Formula & Symmetry & Theory & Result \\
\hline
BaMnO2Br & Cmcm & r²SCAN & average manganese spin moment with its induced spin polarisation included 3.95 μ_B \\
Tl2BaThSe4 & P2/m & r2SCAN+rVV10 shifted to the HSE06 gap & calculated onset–gap separation (E_onset − E_gap) 0.57 eV; lowest photon energy with direct absorption coefficient α_dir ≥ 10 μm⁻¹ 3.20 eV; α_direct at λ = 589 nm 0.17 per μm; theoretical maximum power conversion efficiency of a 0.5 μm thick solar cell from direct absorption 12.0 % \\
BaMn(BO3)2 & R-3 & r2SCAN+U & C11 268 GPa; C12 69.2 GPa; C13 85.0 GPa; C33 113 GPa; C44 33.4 GPa; C14 18.0 GPa \\
YB & Pnma & r²SCAN & Y 4d PDOS at E_F (states/eV/Y atom) 0.31; B 2p PDOS at E_F (states/eV/B atom) 0.11 \\
TiPdZn & P4/nmm & r²SCAN & formation enthalpy -0.47 eV atom⁻¹ \\
YCo2Al2 & I4/mmm & r²SCAN & bulk resistivity times mean free path along the axis where the product is largest 595 ×10⁻¹⁶ Ω m² \\
C16H24Br2N4O2S2 & P-1 & r2SCAN+rVV10 shifted to the HSE06 gap & refractive index n at 8° from [100] (λ = 589 nm) 1.71; RI at 589 nm (20° from the c axis) 1.82; n (λ = 589 nm, E at 37° to b) 1.94 \\
KFeTiS3 & Cmcm & r²SCAN & mean net atomic charge of K from Bader analysis 0.83 e; mean net atomic charge of Fe from Bader analysis 0.92 e; mean net atomic charge of Ti from Bader analysis 1.69 e; mean net atomic charge of S from Bader analysis -1.15 e \\
K2Al2O3F2 & C2/m & r²SCAN & electron occupation of the 3p subshell per potassium atom 6.0; normalized first moment of the occupied K 3p projected density of states about the VBM -11.68 eV; electron occupation of the 3p subshell per aluminum atom 0.7; normalized first moment of the occupied Al 3p projected density of states about the VBM -3.02 eV; electron occupation of the 2p subshell per oxygen atom 5.3; normalized first moment of the occupied O 2p projected density of states about the VBM -1.78 eV \\
Y3Mg4Pd4 & Immm & r²SCAN & C11 95.1 GPa; C12 67.2 GPa; C13 73.8 GPa; C22 98.6 GPa; C23 55.6 GPa; C33 91.6 GPa \\
tetragonal SrC2 & I4/mmm & r²SCAN & mean net atomic charge of Sr from Bader analysis 1.60 e; mean net atomic charge of C from Bader analysis -0.80 e \\
La4Ni3Sn8 & Pmm2 & r²SCAN & mean net atomic charge of La from Bader analysis 1.46 e; mean net atomic charge of Ni from Bader analysis -0.62 e; mean net atomic charge of Sn from Bader analysis -0.49 e \\